Crystal & Space group & Functional & E$_f$ [eV per atom] & expt. \\
\hline
Sb$_2$TeSe$_2$ & No. 166 & r2SCAN+rVV10 & -0.2 & - \\
Ra2Ni2Cu & P-3m1 & r2SCAN & 0.1 & - \\
AlAuZr & No. 216 & r2SCAN & -0.7 & - \\
Cu$_6$TiGeTa$_6$O$_{22}$ & No. 148 & r2SCAN+U & -2.4 & - \\
AlBe$_2$Ir & No. 225 & r2SCAN & -0.4 & - \\
In$_2$S$_3$ (indium sulfide) & No. 8 & r2SCAN & -0.7 & In2S3 (I41/amd): formation enthalpy = -355.6 kJ/mol (298 K) \\
Sc3Se4 & C2/m & r2SCAN & -2.0 & - \\
montroydite (HgO) & Pnma & r2SCAN+D4 & -0.4 & formation enthalpy = -90.83 kJ/mol (yellow, orthorhombic, 298 K) \\
CdMoSeO6 & P21212 & r2SCAN+rVV10 & -1.5 & - \\
Na6O(PO4)Cl & F-43m & r2SCAN+rVV10 & -2.1 & - \\
Zn3Ge2Te5 & R3m & r2SCAN+rVV10 & -0.3 & - \\
PtY$_2$O$_5$ & No. 12 & PBEsol & -2.5 & - \\